Calculated properties

| Crystal | Case | Functional | Remark | Result |
|---|---|---|---|---|
| free-standing (011) slab of polar orthorhombic (Pca21) HfO2 with 6 cation layers | polar axis along c, 3 H2O adsorbed on each surface and 1 H⁺ transferred from the positive to the negative surface per 37 Å² cell | one-shot HSE06 on r²SCAN+rVV10 orbitals and geometries | this method missed its lab check; some molecules are loosely bound and turn easily; sensitive to the arrangement of H; the k-mesh can miss a band edge | ionisation potential from the bulk valence band maximum at the positively polarised face 7.25 eV; bulk-referenced IP on the negative side of the polarization 7.45 eV |
| a free-standing (100) film of 6 cation layers cut from polar orthorhombic (Pca21) ZrO2 | polar axis c, with 1 HF taken up on each face per 26 Å² cell | r²SCAN+rVV10 | the same calculation in HSE06 missed its lab check; sensitive to the arrangement of H; the k-mesh can miss a band edge | average bulk-referenced IP of the two surfaces 7.99 eV |
| slab model of the monoclinic Hf0.5Zr0.5O2 (001) surface (P21/c, free-standing, 8 cation layers) | hafnium and zirconium occupying alternate planes, 2 H2O added to each face of the 27 Å² cell | one-shot HSE06 on r²SCAN+rVV10 orbitals and geometries | this method missed its lab check; sensitive to the arrangement of H; the k-mesh can miss a band edge | bulk-referenced ionization potential on the side with the higher vacuum level 7.21 eV; E_vac − E_VBM(bulk) on the side with the lower vacuum level 6.91 eV |
| 6-cation-layer free-standing (10-10) slab of hexagonal wurtzite AlN (P63mc) | 2×1 lateral supercell (A = 31 Å²), top and bottom surfaces each carrying 2 NH3 | one-shot HSE06 on r²SCAN+rVV10 orbitals and geometries | not checked against measurements; sensitive to the arrangement of H; the k-mesh can miss a band edge | ionisation potential averaged over the two faces 5.97 eV; EA (average of both surfaces) 1.00 eV; computed bandgap energy (counting any surface states) 4.97 eV |